DFT results

With PET-MAD-S 1.6 (machine-learned potential), we obtain for an As-on-Sb substitution (As_Sb) (site 1 of 3) in hexagonal Sb2Te (P-3m1) (site fraction 1/24) (remark: doubtful: it includes the strain energy of another functional's geometry) a substitutional energy of 0.12 eV. Calculations on a VCsCl6(1 1 0) slab (F-43m) (10.6 Å thick film) with GW (G₀W₀@r²SCAN) yield a computed direct gap Eg,dir of 3.975 eV. With r²SCAN+D3(BJ), we obtain for a neutral H interstitial defect (H_i) in AcKCl4 (P4/mmm) (periodic cell with 24 atoms) a total magnetic moment per cell of 1 μ_B and a largest atomic spin magnetic moment of 0.879 μ_B. With SevenNet-0 (machine-learned potential), we obtain for CuRb4CsSb2 (R-3m) an elastic constant C44 of 2.13 GPa, an ω_max(Γ) of the simulation cell of 218.6 cm-1, a formation energy referenced to the R-3m phases of Cs5CuSb2 and Rb5CuSb2 of -7.419 meV per atom, a Voigt-Reuss-Hill Poisson ratio ν_VRH of 0.352, a longitudinal sound speed in the polycrystalline material of 2.188 km s⁻¹ and a transverse wave speed cT in a polycrystalline solid of 1.046 km s⁻¹. Calculations on a Zr-on-Hf substitution (Zr_Hf) (8-fold site) in Sn3Hf5 (P63/mcm) (site fraction 1/20) with r2SCAN meta-GGA yield a unit-cell parameter a of 8.408 Å, a c of 5.717 Å, a ⟨dNN⟩ (dopant site, 8-fold coordination) of 2.939 Å and a relative change in volume per atom of 0.216 %. Calculations on a Ga6Zr10N(10-11) slab (P-31m) (8.7 Å thick film) with HSE06 hybrid DFT yield a work function of 3.44 eV. With r2SCAN meta-GGA, we obtain for Tl2MnGeCl6 (R-3) (remark: not the ground state) a net spin moment of 0.50 μ_B/atom. Calculations on an AlAg3La(1 0 0) slab (I4mm) (4.3 Å thick film) with DFT-LDA (remark: doubtful: it includes the strain energy of another functional's geometry) yield a surface formation energy of 1.15 J/m². Calculations on neutral antisite Ca on the Mg sublattice (Ca_Mg) (site 3 of 3) in Sc4Mg5Ca (P4/mmm) (vs. pure elements, 40 atoms/cell) with r2SCAN meta-GGA yield an energy of formation of 1.12 eV. Calculations on a C-on-B substitution (C_B) in TlSc3B (R-3m) (site fraction 1/7) with HSE06 hybrid DFT yield an electronic density of states near the Fermi level (within about 0.4 eV) of 0.580 states/eV per atom. Calculations on a Ga-on-In substitution (Ga_In) in Pb3InZr5 (P63/mcm) (site fraction 1/4) with r²SCAN+rVV10 yield an electronic density of states near the Fermi level (within about 0.4 eV) of 0.623 states/eV per atom. Calculations on Ag substituting for Hg in Cd2Hg2SeTe3 (P-4m2) (1 in 8) with PET-OMat-S (machine-learned potential) yield a substitutional energy of 0.27 eV. Calculations on a Co-on-Ni substitution (Co_Ni) (site 3 of 3) in Ni7Sc3B2 (C2/m) (site fraction 1/21) with HSE06 hybrid DFT yield an electronic density of states near the Fermi level (within about 0.4 eV) of 0.378 states/eV per atom. With SOGGA11, we obtain for MoW4Nb (Amm2) an electronic density of states near the Fermi level (within about 0.4 eV) of 0.451 states/eV per atom. Calculations on a Pt6Ba2SiAs(11-20) slab (R-3m) (10.0 Å thick film) with HISS yield a computed energy band gap of 0.00 eV. With DFT (PBEsol), we obtain for a neutral Fe-site vacancy (V_Fe) in FeNa3F6 (P21/c) (periodic cell with 40 atoms) a total magnetic moment per cell of 12 μ_B and a largest atomic spin magnetic moment of 3.100 μ_B.